{"formula": "zircon-type lutetium orthovanadate", "sg": "I41/amd, tetragonal", "xc": "r²SCAN", "remark": "doubtful", "hole mass (harmonic mean over directions) [m_e]": 6.463}
{"formula": "tetragonal ZnYAsO", "sg": "P4/nmm, tetragonal", "xc": "TASK", "onset of strong absorption (10 per μm) [eV]": 3.388, "reflectance at 589 nm [%]": 24.73, "refractive index at 589 nm": 2.978, "extinction coefficient at 589 nm": 0.000, "refractive index at 193 nm": 1.301, "extinction coefficient at 193 nm": 2.233}
{"formula": "tetragonal CdCu2GeSe2S2", "sg": "P-42m, tetragonal", "case": "2/2 superlattice", "xc": "r²SCAN", "volume [Å³/atom]": 21}
{"formula": "monoclinic TiZrCl4Br4", "sg": "P2, monoclinic", "case": "1/1 superlattice", "xc": "rev-vdW-DF2", "remark": "doubtful", "hole mass (harmonic mean over directions) [m_e]": 1.409}
{"formula": "orthorhombic Ru2CdP", "sg": "Cmcm, orthorhombic", "xc": "BEEF-vdW", "remark": "doubtful: it includes the strain energy of another functional's geometry", "formation energy [eV/atom]": -0.3}
{"formula": "orthorhombic CuSrBaO3", "sg": "Pmmn, orthorhombic", "case": "2/2 superlattice", "xc": "MACE-MPA-0 (machine-learned potential)", "shear modulus (Hill average) [GPa]": 46.64, "Young's modulus (Hill average) [GPa]": 119.1, "Poisson's ratio (Hill average)": 0.276, "longitudinal speed of sound in a polycrystal [km/s]": 5.124, "transverse speed of sound in a polycrystal [km/s]": 2.849, "elastic Debye temperature [K]": 373.3}
{"formula": "A15 GaMo3", "xc": "r²SCAN", "calculated band gap [eV]": 0.0, "lab value": "band gap 0 eV (A15, a metal, no gap)"}
{"formula": "tetragonal Sn8AuCuNi2", "sg": "P4/mmm, tetragonal", "case": "2/2 superlattice", "xc": "BEEF-vdW", "remark": "doubtful: the k-mesh, or the interpolation on it, may be too coarse", "density of states within about 0.4 eV of the Fermi level [states/eV per atom]": 0.453}
{"formula": "tetragonal Ga8La2MgCa", "sg": "P-4m2, tetragonal", "case": "2/2 superlattice", "xc": "r2SCAN+SOC", "formation energy [eV/atom]": -0.4}
{"formula": "monoclinic TiHfTe3", "sg": "P21/m, monoclinic", "xc": "HSE", "calculated band gap [eV]": 0.0}
{"formula": "orthorhombic CoRu2Sc3", "sg": "Cmmm, orthorhombic", "xc": "PET-OMat-S (machine-learned potential)", "shear modulus (Hill average) [GPa]": 47.82, "Young's modulus (Hill average) [GPa]": 127.4, "Poisson's ratio (Hill average)": 0.332, "longitudinal speed of sound in a polycrystal [km/s]": 5.294, "transverse speed of sound in a polycrystal [km/s]": 2.655, "elastic Debye temperature [K]": 350.7}
{"formula": "rhombohedral TaSeS", "sg": "R-3m, rhombohedral", "case": "2/2 superlattice", "xc": "MS-B86bl", "density of states within about 0.4 eV of the Fermi level [states/eV per atom]": 0.479}
{"formula": "cubic In2Rh", "sg": "Fm-3m, cubic", "xc": "GGA-PBEsol", "density of states within about 0.4 eV of the Fermi level [states/eV per atom]": 0.498}
{"formula": "cubic AuPd", "sg": "Pm-3m, cubic", "case": "1/1 superlattice", "xc": "r²SCAN", "density [g/cm³]": 15.42, "mean distance to the nearest neighbour [Å]": 2.768, "lattice constant a [Å]": 3.197, "mean distance from Au to its 8 nearest neighbours [Å]": 2.768, "mean distance from Pd to its 8 nearest neighbours [Å]": 2.768}
{"formula": "orthorhombic NiFeTa3", "sg": "Cmme, orthorhombic", "case": "2/2 superlattice", "xc": "GGA-PBEsol", "mean distance from Fe to its 9 nearest neighbours [Å]": 2.603}
{"formula": "tetragonal Al2Co2Ir2FeHf", "sg": "P-4m2, tetragonal", "xc": "GGA-PBEsol", "density [g/cm³]": 12.19, "mean distance to the nearest neighbour [Å]": 2.559, "lattice constant a [Å]": 4.227, "lattice constant c [Å]": 6.031, "mean distance from Al to its 12 nearest neighbours [Å]": 2.728}